Calculated properties

dielectric-dependent PBE0 predicts that amorphous Ga0.6Zr0.4O1.24N0.31 on a Si substrate (remark: a learned potential made the glass; this method failed its lab check) has a calculated insulator bandgap Eg of 4.384 eV. dielectric-dependent PBE0 predicts that amorphous Ga0.8Ge0.2O1.6 on Si (remark: a learned potential made the glass; this method failed its lab check) has a calculated insulator bandgap Eg of 4.819 eV. dielectric-dependent PBE0 gives amorphous Si0.8Nb0.2O2.1 on Si (remark: a learned potential made the glass; this method failed its lab check) a calculated insulator bandgap Eg of 7.525 eV. dielectric-dependent PBE0 predicts that amorphous Lu0.6Si0.4O1.7 on a GaN substrate (remark: a learned potential made the glass) has a calculated insulator bandgap Eg of 6.793 eV. dielectric-dependent PBE0 gives amorphous Mg0.7Hf0.3O1.3 on monolayer WS2 (remark: a learned potential made the glass; this method failed its lab check) a calculated insulator bandgap Eg of 5.996 eV. dielectric-dependent PBE0 gives amorphous HfSiO4 on an InAs substrate (remark: a learned potential made the glass; this method failed its lab check) a calculated insulator bandgap Eg of 7.560 eV. dielectric-dependent PBE0 predicts that amorphous Sr0.8In0.2O0.67N0.29 on 4H-SiC (remark: a learned potential made the glass) has a calculated insulator bandgap Eg of 2.273 eV. dielectric-dependent PBE0 gives amorphous Nb0.7Y0.3O2.2 on an InGaAs2 substrate (remark: a learned potential made the glass; this method failed its lab check) a calculated insulator bandgap Eg of 5.370 eV. dielectric-dependent PBE0 gives amorphous Sr0.8Hf0.2O0.73N0.31 on a SiGe substrate (remark: a learned potential made the glass; this method failed its lab check) a calculated insulator bandgap Eg of 2.821 eV. dielectric-dependent PBE0 gives amorphous Ti0.9Hf0.1O2 on a GaN substrate (remark: a learned potential made the glass) a calculated insulator bandgap Eg of 4.670 eV. dielectric-dependent PBE0 gives amorphous Be0.8In0.2O1.1 on a GaN substrate (remark: a learned potential made the glass) a calculated insulator bandgap Eg of 5.482 eV. dielectric-dependent PBE0 gives amorphous Sc0.9Si0.1O0.94N0.4 on GaN (remark: a learned potential made the glass) a calculated insulator bandgap Eg of 4.181 eV. dielectric-dependent PBE0 gives amorphous Ga0.7Y0.3O1.5 on 4H-SiC (remark: a learned potential made the glass) a calculated insulator bandgap Eg of 5.211 eV. dielectric-dependent PBE0 predicts that amorphous Si0.6Zr0.4O2 on a GaAs substrate (remark: a learned potential made the glass; this method failed its lab check) has a calculated insulator bandgap Eg of 7.751 eV. dielectric-dependent PBE0 predicts that amorphous Hf0.9La0.1O1.67N0.19 on a 3C-SiC substrate (remark: a learned potential made the glass; this method failed its lab check) has a calculated insulator bandgap Eg of 5.104 eV. dielectric-dependent PBE0 gives amorphous Mg0.9Sr0.1O0.73N0.18 on a GaN substrate (remark: a learned potential made the glass) a calculated insulator bandgap Eg of 3.632 eV.